DFT results

rev-vdW-DF2 run on HfAg intermetallic in P4/nmm, No. 129 finished: formation energy per atom = -0.12 eV/atom
hybrid DFT (HSE06) run on Sr₂Sc₂CuAgTe₆ in Amm2, No. 38 finished: formation energy per atom = -1.31 eV/atom
DFT (r2SCAN) run on LaNi₂Zn₅ intermetallic in Immm, No. 71 finished: formation energy per atom = -0.28 eV/atom
DFT (r2SCAN) run on Hf₂Mn₃Ga intermetallic in P6₃/mmc, No. 194 finished: formation energy per atom = -0.15 eV/atom
PET-OMAD-S+D3(BJ) (machine-learned potential) run on Al₄SnSiSe₂ in I4̄, No. 82 finished: formation energy per atom = -0.16 eV/atom
DFT (LDA) run on TiVO4 in I41md (remark: doubtful: it includes the strain energy of another functional's geometry) finished: formation energy per atom = -3.24 eV/atom
hybrid DFT (HSE06) run on TiRuRhIn intermetallic in F4̄3m, No. 216 (remark: doubtful: it includes the strain energy of another functional's geometry) finished: formation energy per atom = -0.82 eV/atom
DFT (r2SCAN) run on strontium manganese iridium phosphide SrMnIrP₂ in I4̄m2, No. 119 (remark: doubtful: it includes the strain energy of another functional's geometry) finished: formation energy per atom = -0.84 eV/atom